Calculated properties

ordered In0.4Ga0.2Al0.4P (Cm) by BLYP (remark: doubtful: it includes the strain energy of another functional's geometry) => energy relative to the composition-weighted average of Ga3Al2P5 and In3Al2P5 in their Cm forms 11.13 meV atom⁻¹